Formula, System, Functional, Remark, Energy required to remove the Cl atom to a free neutral atom at fixed defect charge +2 [eV]
an As vacancy with added Cl near the interface of Al2O3 on cation-terminated In0.5Ga0.5As(001), "2.0 Å into the In0.5Ga0.5As from interface 1, the upper cation-terminated (001) face of In0.5Ga0.5As against Al2O3", DFT-r2SCAN, one site in one model; not checked against measurements, 4.82